{"formula": "ordered In₀.₂₅Al₀.₇₅As", "sg": "P4̄3m", "case": "magnesium at the aluminum position, chemically ordered alloy, elemental reservoirs (Δμi = 0 for all species)", "xc": "HSE06", "remark": "not checked against measurements", "ΔHf (EF = E_VBM + Eg/2) [eV]": 0.21, "favoured charge state with the Fermi energy at the middle of the band gap [e]": -1, "formation energy at the VBM for charge state 0 [eV]": 1.05, "formation energy at the VBM for charge state -1 [eV]": 1.29}
{"formula": "MgZnSe2", "sg": "P-4m2", "case": "Sb on Zn's site, an ordered alloy, with the pure elements as reservoirs", "xc": "HSE06", "remark": "not checked against measurements", "ΔHf (EF = E_VBM + Eg/2) [eV]": 2.76, "favoured charge state with the Fermi energy at the middle of the band gap [e]": 1, "formation energy at the VBM for charge state +3 [eV]": 0.76, "formation energy at the VBM for charge state +2 [eV]": 0.79, "formation energy at the VBM for charge state +1 [eV]": 1.29, "formation energy at the VBM for charge state 0 [eV]": 3.33}